When a neutral Cu vacancy in Cu2ZnTiSe4 (Pmn21) (Cu-rich) is calculated with DFT-r2SCAN, the formation energy is 0.59 eV.

We ran DFT-r2SCAN on a neutral N vacancy in Mg4In2N (I41/amd) and found that its change of the net moment by a vacancy is 0.00 μB.

We ran DFT-r2SCAN on Pd3CdPbS2 (R-3m) and found that its shear modulus is 25 GPa and its Young's modulus is 66 GPa.

When Na3AsSe3 (P213) is calculated with r2SCAN+rVV10, the magnetic moment is 0.00 μB/atom.

We ran DFT-r2SCAN on lithium in an interstitial position in WRh5 (Cmmm) and found that its binding energy of one added Li atom is -2.84 eV, its voltage for one added Li atom is -2.84 V, its volume that one added Li atom takes up is 10.4 Å³ and its change of the cell's net moment with one Li atom added is 0.00 μB.

When Zn2GeS4 (I-42m) is calculated with DFT-r2SCAN, the energy of the cheapest swap of two unlike atoms is 1.62 eV.

We ran DFT-r2SCAN on the (10-11) surface of BaMg2Bi2 (P-3m1) and found that its surface energy is 0.36 J/m2.

We ran HSE06 with spin-orbit coupling on PbTi2O6 (Pbcn) and found that its computed band gap is 3.31 eV.

We ran DFT-r2SCAN on Mg2Ir5B2As (P4/mbm) and found that its formation energy is -0.46 eV/atom.

We ran DFT-r2SCAN on the (33-1) surface of In5As3S3 (Cm) and found that its surface energy is 0.54 J/m2.

We ran DFT-r2SCAN on Hf6N5 (C2/m) and found that its density is 13.66 g/cm³, its energy above competing phases is 39 meV/atom, its cohesive energy is 7.39 eV/atom and its states at Fermi level is 0.33 per eV per atom.

When the Cs2Mo3O10(1 0 0) surface (C2/c) is calculated with DFT-r2SCAN, the surface energy is 0.19 J/m2.